Calculations on a surface Ta atom (bonded to 3 N, and to 2 O of the adsorbate; level with the adsorbate-free surface's top heavy atom) beside reacted hexafluoroacetylacetone (enol) (split into C5HF6O2 (on Ta) and H (on Ta)) on bare θ-TaN(0001), ending in Ta (at a coverage of 1.12/nm²) with RPBE ΔSCF on r2SCAN+rVV10 geometries (remark: its lab check passed, but had no case like this; the surface is metastable, as it has a lower form; other products may be lower) yield a ΔE_B(Ta 4f7/2) relative to the substrate line of -0.09 eV.